Simulation summary

| formula | space group | theory | lowest zone-centre optic mode frequency (negative when imaginary) [cm^-1] |
|---|---|---|---|
| trigonal ordered Ti1.5Hf1.5AlC2 | #164 | PET-OMat-S (machine-learned potential) | 47.64 |